With HSE06 on r²SCAN geometries, we obtain for rutile GeO2 (P42/mnm) with Mo on 4.17% of the Ge sites (1.5×10²¹ cm⁻³) (periodic array of neutral dopants, at the undoped r2SCAN lattice, no spin-orbit coupling) (remark: not checked against measurements) a calculated center energy of the second-lowest majority-spin in-gap band relative to Ev of 1.96 eV, a calculated bottom of the second majority-spin impurity band from the bottom of the gap, above the valence-band edge of 1.93 eV, a calculated second-lowest majority-spin in-gap impurity band, top above E_VBM of 1.98 eV, an occupation of the second majority-spin in-gap impurity band counted up from the lowest of 100 %, a share on Mo of the second-lowest majority-spin impurity band in the gap of 68 % and a projected weight on the molybdenum dopant's neighbours of the second-lowest majority-spin impurity band in the band gap of 23 %. With TASK on r²SCAN geometries, we obtain for substitutionally O-doped InAlP2 (P-4m2, 6.25% of P sites, 1.4×10²¹ cm⁻³) (ordered alloy, periodic array of neutral dopants, at the undoped r2SCAN lattice, no spin-orbit coupling) (remark: not checked against measurements) a calculated center energy of the second-lowest majority-spin in-gap band relative to Ev of 2.25 eV, a calculated bottom of the second majority-spin impurity band from the bottom of the gap, above the valence-band edge of 2.13 eV, a calculated second-lowest majority-spin in-gap impurity band, top above E_VBM of 2.42 eV, an occupation of the second majority-spin in-gap impurity band counted up from the lowest of 0.0 %, a share on O of the second-lowest majority-spin impurity band in the gap of 4 % and a projected weight on the oxygen dopant's neighbours of the second-lowest majority-spin impurity band in the band gap of 47 %. With LAK on r²SCAN geometries, we obtain for c-BN:Si (F-43m) with Si_N on 1.56% of N sites, 1.3×10²¹ cm⁻³ (periodic array of neutral dopants, at the undoped r2SCAN lattice, site symmetry 3m, no spin-orbit coupling) (remark: not checked against measurements; another form is close in energy, and other methods may prefer it) a calculated center energy of the second-lowest majority-spin in-gap band relative to Ev of 1.62 eV, a calculated bottom of the second majority-spin impurity band from the bottom of the gap, above the valence-band edge of 1.49 eV, a calculated second-lowest majority-spin in-gap impurity band, top above E_VBM of 1.81 eV, an occupation of the second majority-spin in-gap impurity band counted up from the lowest of 100 %, a share on Si of the second-lowest majority-spin impurity band in the gap of 26 % and a projected weight on the silicon dopant's neighbours of the second-lowest majority-spin impurity band in the band gap of 31 %. Calculations on cubic SiC (3C, F-43m) with 3.12% of the carbon atoms replaced by zinc (1.5×10²¹ cm⁻³) (periodic array of neutral dopants, at the undoped r2SCAN lattice, no spin-orbit coupling) with DFT-r2SCAN (remark: not checked against measurements; the valence band edge is ill-defined) yield a calculated center energy of the second-lowest majority-spin in-gap band relative to Ev of 1.24 eV, a calculated bottom of the second majority-spin impurity band from the bottom of the gap, above the valence-band edge of 1.11 eV, a calculated second-lowest majority-spin in-gap impurity band, top above E_VBM of 1.43 eV, an occupation of the second majority-spin in-gap impurity band counted up from the lowest of 100 %, a share on Zn of the second-lowest majority-spin impurity band in the gap of 27 % and a projected weight on the zinc dopant's neighbours of the second-lowest majority-spin impurity band in the band gap of 27 %.